crystal & symmetry & system & theory & remark & result \\
\hline
tetragonal Pt$_5$PbSi & P4/mmm & - & HSE & - & density of states within about 0.4 eV of the Fermi energy 0.144 states/eV per atom \\
orthorhombic WSi$_2$C$_3$ (100) surface & Imm2 & 9.1 Å film & HSE & doubtful: it includes the strain energy of another functional's geometry & surface energy σ 1.93 J m-2 \\